Q: What does HSE06 give for rhombohedral MoAl5 (R-3c)?
A: The enthalpy of formation is -0.3 eV/atom.

Task: estimate the MACE-MPA-0 (machine-learned potential) result for monoclinic TaVCo2 (P2_1/m).
Answer: lowest zone-center optical phonon frequency (negative if imaginary) 96.16 cm-1

Task: estimate the HSE06 result for Ba2Cu4Sn3Bi (P-4m2) (+2% biaxial strain in the (100) plane, other dimensions held).
Answer: theoretical E_gap 0.0 eV

Q: What does PBEsol give for CuIn2SbSe2 (I-4m2) (remark: without LO-TO splitting)?
A: The ω_max(Γ) is 199 cm-1.

Task: estimate the r²SCAN result for tetragonal MnZn2InN (P4/mmm).
Answer: volume 15 A^3/atom

Task: estimate the MS-B86bl result for tetragonal Mo3Au2 (I4/mmm).
Answer: density of states within about 0.2 eV of the Fermi energy 0.812 states/eV per atom

Q: What does HSE06 give for tetragonal K2GeI4 (I4/mmm)?
A: The theoretical minimum vertical band gap is 1.117 eV.

Q: What does HSE06+D3 give for BiZnPTe (R-3m) (+1% biaxial strain in the (0001) plane)?
A: The theoretical E_gap is 0.9 eV.

Q: What does r²SCAN give for orthorhombic VNi5 (Cmmm) (uniaxially strained by +1.5% along [001])?
A: The volume is 11 A^3/atom.

Task: estimate the PET-OMat-S (machine-learned potential) result for cubic NbMo (Pm-3m).
Answer: polycrystalline longitudinal sound velocity 5.551 km/s, vt (polycrystal) 2.454 km/s and ΘD (elastic) 321.1 K
In experiments on Nb0.5Mo0.5 (alloy, bcc, Im-3m), the Debye temperature is 380 K (calorimetric).

Task: estimate the r²SCAN result for Mn2CoN (P-6m2) (on the lattice of Mn2IrN).
Answer: net magnetic moment μ 1.9 μB per atom

Q: What does PBEsol give for orthorhombic Ru3CoAgAl4 (Fmm2) (+3.6% equibiaxial strain in (001)) (remark: doubtful: the average over energy may be far from the value at the Fermi level itself, and can even change the other way)?
A: The density of states within about 0.2 eV of the Fermi energy is 0.791 states/eV per atom.

Task: estimate the MS2 result for trigonal BiGaSeO6 (P312).
Answer: effective mass of electrons 0.70 m0

Q: What does LDA give for trigonal Hf3SSe2Te3 (P3m1) (+1.6% equibiaxial strain in (0001))?
A: The theoretical E_gap is 0.0 eV.

Task: estimate the M06-SX result for hexagonal Ca2PdCuP2 (P-6m2).
Answer: theoretical E_gap 0.0 eV

Task: estimate the PBEsol result for Sc6Cu4AlIn (Cmmm) (remark: doubtful: it relaxed to a cell whose proportions differ from the given one's by over 8%).
Answer: volume 18 A^3/atom